ML PbS (structure type: SnS) (with no polar displacement, on the polar form's lattice) was studied in r2SCAN+rVV10 (remark: not checked against measurements; it has no polar well), where its E_tot w.r.t. the polar form equals 0.00 meV per 4-atom cell.
an SnS-type monolayer of Sn2STe (Sn and S above, Sn and Te below) (in a form with no polar shift, on its own relaxed lattice) was studied in r2SCAN+rVV10 (remark: not checked against measurements; the gap closes away from the polar form, so it's sensitive to the k-mesh), where its E_tot w.r.t. the polar form equals 146.58 meV per 4-atom cell.
single-layer SnS-type SiGeTe2 with upper Si/Te and lower Ge/Te atoms (nonpolar reference, fully relaxed) was studied in LDA (remark: not checked against measurements; the gap closes, so it's sensitive to the k-mesh), where its E_tot w.r.t. the polar form equals 21.21 meV per 4-atom cell.